[r2SCAN] N replacing O near the interface of an amorphous HfO2 layer on amorphous InGaZn4O7, 0.5 angstroms inside the InGaZn4O7 (amorphous) from interface 1 (remark: one site in one model; a metastable level in HSE06; the glass itself may hold the carrier; its depth differs with its charge; the same calculation in HSE06 missed its lab check): transition level above valence band of amorphous InGaZn4O7 (+2/+1) = 0.66 eV